DFT results

Task: estimate the r²SCAN+D3(BJ)-ATM result for HgLiNaSiSe4 (I-4).
Answer: energy of formation -0.79 eV/atom

Task: estimate the r²SCAN+D3(BJ) result for PtHf2Se3Te3 (Cm).
Answer: volume 26.8 Å³/atom

Task: estimate the AM05 result for ordered Cs0.5Rb0.5KAuSb (Pm) (-1% biaxial strain in the (001) plane).
Answer: theoretical band gap 1.02 eV

Task: estimate the PET-OMat-S (machine-learned potential) result for TaRuAs (F-43m) (+3% biaxial strain in the (111) plane).
Answer: volume 18.3 Å³/atom

Task: estimate the DFT (r2SCAN) result for β-cristobalite SiO2 (I-42d).
Answer: transverse speed of sound in a polycrystal 3.847 km/s and elastic Debye temperature 504.0 K
In the lab, SiO2 (amorphous) shows a transverse speed of sound of 3740 m/s (fused quartz, hypersonic, 12.2 GHz, Brillouin scattering). In the lab, SiO2 (hexagonal) shows a Debye temperature of 602 K (from elastic constants).

Task: estimate the GAM result for GaTa3 (P4/mmm) (remark: doubtful).
Answer: mean Fermi velocity 3.809 10⁵ m/s

Task: estimate the DFT (r2SCAN) result for RuMoV2 (Fm-3m).
Answer: energy of formation -0.31 eV/atom

Task: estimate the hybrid DFT (HSE06) result for ordered In0.2Ga0.6Al0.2As0.4Sb0.6 (Cm) (at 6 GPa).
Answer: theoretical band gap 1.15 eV